Simulation summary

Task: estimate the r2SCAN+rVV10 result for a C atom (bonded to 3 H, and to Si of the surface) of intact adsorbed AlMe3 on amorphous SiO2 after drying, with 1.4 free OH/nm² and exposed, strained Si centers (areal coverage of 0.69 per square nanometer) (remark: one small patch, and a learned potential made the glass; the surface is metastable, as it has a lower form; partly dissociated, with a bond stretched by over 18%; at best metastable, as a reacted form is lower).
Answer: shortest bond length C-H 1.09 Å, longest bond length C-H 1.10 Å, bond length C-Si (to the surface) 1.91 Å and height above the adsorbate-free surface's top heavy atom 0.7 Å

Q: What does PBE0-D3(BJ)//ωB97X-D3(BJ) give for the O-transfer channel of the gas-phase MoO3 + CO reaction leading to MoO2 + CO2 (remark: the same calculation in ωB97M-V missed its lab check on activation energies)?
A: The activation enthalpy at 298 K (from separated reactants, triplet path) is 132.8 kJ/mol.

Q: What does HSE06 (relaxed in HSE06) give for self-trapped holes (a peroxide at charge +2) in amorphous InGaZnO4 (cooled at 270 K/ps) (remark: a learned potential made the glass; not checked against measurements, and a related check on crystals missed; the sites that gave a value needn't be typical)?
A: The standard deviation over sites at the top of the valence band of the effective correlation energy U is 0.31 eV.

Task: estimate the rev-vdW-DF2 result for CH3C(CH3)NCCH2* → CH3C(CH2)NCCH2* + H* on the Si-terminated NiSi2(111) surface.
Answer: C-H distance in the transition state (breaking bond) 1.60 Å, magnitude of the transition state's imaginary frequency (rigid slab) 931 cm-1, net Bader charge on the adsorbate in the transition state -2.02 e and zero-point correction to the forward barrier -0.16 eV

Task: estimate the DFT (r2SCAN) result for the (211) twin boundary of MnP-structured NiSi (remark: not checked against measurements).
Answer: work of separation 3.16 J/m²

Q: What does scalar-relativistic r2SCAN give for a free pair of neutral cobalt and tin atoms (lowest-energy state found, with respect to the isolated atoms) (remark: not checked against measurements)?
A: The interaction energy (0.3 Å apart) is 8479.0 eV, the interaction energy (0.35 Å apart) is 5715.4 eV, the interaction energy (0.4 Å apart) is 3985.4 eV, the interaction energy (0.45 Å apart) is 2876.4 eV, the interaction energy (0.5 Å apart) is 2077.3 eV and the interaction energy (0.6 Å apart) is 1098.4 eV.

Q: What does r2SCAN+rVV10 give for lone Ta atom on a one-layer-thick, defect-free h-BN membrane without a substrate (adatom at its binding site)?
A: The Bader charge of Ta is 0.28 e, the Hirshfeld moment of Ta is 4.18 μB, the net spin moment is 5 μB, the shortest Ta-N distance is 2.29 Å and the shortest Ta-B distance is 2.70 Å.

Task: estimate the r2SCAN+rVV10 result for the reaction F* + H* → HF(g) (recombinative desorption) at the two atoms of one dimer (Si-F and Ge-H) on otherwise H-covered Si(001)-2×1 (2.36 nm² cell) (remark: its k-points omit Γ, so the gap may be too wide).
Answer: lowest unoccupied level of the slab (after the step, with any gaseous product gone, relative to vacuum) -4.06 eV

Q: What does r2SCAN ΔSCF on r2SCAN+rVV10 geometries give for a C atom (in C5HF6O2, which has no bond to the surface; bonded to O and 2 C; one of 2 alike) of reacted hexafluoroacetylacetone (enol) (split into C5HF6O2 (with no bond to the surface) and H (on O)) on hydroxylated α-Al2O3 (0001) facet with bridge-bonded OH at a surface concentration of 15.3/nm² (areal coverage of 0.73 per square nanometer) (remark: its lab check passed, but had no case like this; other products may be lower; less sure, as electrons probably drifted into a level that the hole pulls down)?
A: The core-level C 1s binding energy (from the vacuum level of the adsorbate-free surface, calibrated to one measured line) is 291.64 eV.

Q: What does r2SCAN+rVV10 give for the etch step (*Si)Ge(OH)3 + HF(g) → *SiH + GeF(OH)3(g) (HF breaking the last Ge-Si back bond) on Si(111) with a single hydrogen atom chemisorbed on each first-layer silicon atom (A_cell = 1.15 nm²)?
A: The length of the new Si-H bond in the product is 1.50 Å.

Q: What does PBEsol ΔSCF on r2SCAN+rVV10 geometries give for a C atom (in C6H18HfN3; bonded to 3 H and N; one of 6 alike) of the adsorbed product of the step O-H* + Hf(NMe2)4 → O-Hf(NMe2)3* + HNMe2 on hydroxylated w-ZnO(0001) with a bridging OH coverage of 5.6 nm⁻² (areal coverage of 0.92 per square nanometer) (remark: its lab check passed, but had no case like this; the slab has an unscreened polarization field; the slab's own field lowers the top's lines by roughly 0.2 eV against the substrate's; the product may have lower forms)?
A: The core-level C 1s binding energy (from the vacuum level of the adsorbate-free surface, calibrated to one measured line) is 289.07 eV.

Task: estimate the transition-state theory on rev-vdW-DF2//r2SCAN+rVV10 result for the reaction O-[C3H9Si]* + Ru(EtCp)2 → O-Ru(EtCp)* + [C3H9Si]EtCp (Ru(EtCp)2 = bis(ethylcyclopentadienyl)ruthenium) at a full inhibitor layer of (dimethylamino)trimethylsilane (bound by SiMe3(NMe2) + H* → SiC3H9* + C2H7N; 2.7 per nm²), less one molecule per cell, on amorphous WO3 with 4.1 × 10¹⁴ OH/cm² (model of W native oxide) (10 Pa gas pressure, 1.46 nm² cell) (remark: not checked against measurements; from a constrained structure, not a true saddle; one patch of a glass that a learned potential made; with estimated vibrations).
Answer: log10 of the rate constant of the reaction from the adsorbed state in s⁻¹ (250 °C) -41.2